First-principles data

According to Boltzmann equation in PET-MAD, on a structure that the potential relaxed and DFT didn't, Li₂BeSiO₄ (space group Pmn2₁) (temperature: 300) has a ratio of coherences' conductivity κ_C to total lattice thermal conductivity at 300 K (Boltzmann equation, machine-learned force field) of 1 %, a fractional four-phonon scattering rate Γ_4/Γ_tot of heat-carrying phonons at 300 K from the Boltzmann transport equation (BTE) using an ML interatomic potential of 3 % and a Λ_50 at 300 K (phonon BTE, MLIP) of 64.9 nm. At the Boltzmann equation in PET-MAD, on a structure that the potential relaxed and DFT didn't level, LiTlSe₂ (space group I4̄2d) (temperature: 300) shows a ratio of coherences' conductivity κ_C to total lattice thermal conductivity at 300 K (Boltzmann equation, machine-learned force field) of 3 %, a fractional four-phonon scattering rate Γ_4/Γ_tot of heat-carrying phonons at 300 K from the Boltzmann transport equation (BTE) using an ML interatomic potential of 23 % and a Λ_50 at 300 K (phonon BTE, MLIP) of 63.0 nm. According to Boltzmann equation in PET-MAD, on a structure that the potential relaxed and DFT didn't, Tl2Cu2TiSe4 (space group P42/mcm) (temperature: 300) has a ratio of coherences' conductivity κ_C to total lattice thermal conductivity at 300 K (Boltzmann equation, machine-learned force field) of 24 %, a fractional four-phonon scattering rate Γ_4/Γ_tot of heat-carrying phonons at 300 K from the Boltzmann transport equation (BTE) using an ML interatomic potential of 25 % and a Λ_50 at 300 K (phonon BTE, MLIP) of 2.0 nm. According to Boltzmann equation in PET-MAD, on a structure that the potential relaxed and DFT didn't, NaSi₂P₅ (space group C2/m) (temperature: 300) has a ratio of coherences' conductivity κ_C to total lattice thermal conductivity at 300 K (Boltzmann equation, machine-learned force field) of 5 %, a fractional four-phonon scattering rate Γ_4/Γ_tot of heat-carrying phonons at 300 K from the Boltzmann transport equation (BTE) using an ML interatomic potential of 14 % and a Λ_50 at 300 K (phonon BTE, MLIP) of 14.4 nm.